Calculated properties

Task: estimate the r²SCAN+rVV10 result for the Mg(OH)₂(0001)/IrO₂(101) interface (remark: this method missed its lab check).
Answer: static relative permittivity of the film normal to the interface 4.20

Task: estimate the r²SCAN+rVV10 result for the cubic C(111)/CoSi₂(111) interface (remark: this method missed its lab check).
Answer: static relative permittivity of the film normal to the interface 5.92

Q: What does r²SCAN+rVV10 give for the monoclinic HfO₂(10-1)/Pt(100) interface (remark: this method missed its lab check)?
A: The static relative permittivity of the film normal to the interface is 16.2.

Task: estimate the r²SCAN+rVV10 result for Cm ScAl3N4(010) on Fm-3m Au(111) (remark: this method missed its lab check).
Answer: static relative permittivity of the film normal to the interface 9.18